| Formula | Case | Method | Remark | Adhesion work of the lower Al3Sc–TiN interface [J m-2] |
|---|---|---|---|---|
| L12 Al3Sc(111) / 6 atomic planes of rock-salt TiN(001) / L12 Al3Sc(111) junction | bottom → top, 3:10:3 in-plane cells, strain ε_max = 2.3%, 0° between close-packed rows, aligned leads | r²SCAN | this method missed its lab check; an idealized interface | 1.25 |